Q: What does rev-vdW-DF2 give for Ir substituting for one Nb atom at a depth of 4.1 Å in Si-terminated NbSi2(10-12)?
A: The Ir height above the topmost atoms of the clean surface is -4.20 angstrom, the Ir offset from the lattice site is 0.09 angstrom, the shortest Ir–Si distance is 2.59 angstrom, the net Bader charge of Ir is -1.11 e and the maximum host-atom displacement Δr_max is 0.15 angstrom.